MoP [P-6m2], dilute Sb solute
functional: r2SCAN
remark: it replaces P
maximum binding energy between the solute and a neighbouring vacancy: 1.07 eV